Simulation summary

According to r²SCAN+rVV10, ErPrCs2Se4 (space group P2/m) has an electron density of states mass of 0.92 m_e, an effective density of conduction states at 300 K of 2.2e+19 per cm³, a distance to the next conduction band of 0.00 eV, a hole mass of 0.75 m_e, a hole density of states mass of 1.4 m_e and an effective density of valence states at 300 K of 4.1e+19 per cm³.
At the r²SCAN+rVV10 level, LiTlCdTe2 (space group C2/m) shows an electron density of states mass of 0.69 m_e, an effective density of conduction states at 300 K of 1.4e+19 per cm³, a distance to the next conduction band of 0.19 eV, a hole mass of 0.96 m_e, a hole density of states mass of 1.6 m_e and an effective density of valence states at 300 K of 5.3e+19 per cm³.